Calculated properties

| Compound | Functional | Interface energy [J/m²] |
|---|---|---|
| zinc oxide (10-10) with a NbGa3 overlayer | r²SCAN | 1.07 |
| SiGe(001) with a PtGa2 overlayer | r²SCAN | 0.69 |
| silicon(110) with a molybdenum monoboride overlayer | r²SCAN | 1.31 |
| N-terminated diamond(111) with an yttrium monotelluride overlayer | r²SCAN | 3.46 |